{"formula": "Cd6SSe4Te", "sg": "P1", "case": "In substituting for Cd (next to 1 S, 2 Se and 1 Te), 1 in 18", "xc": "HSE06", "theoretical widest gap near the Fermi level [eV]": 1.287, "theoretical gap between filled and empty levels [eV]": 0.000}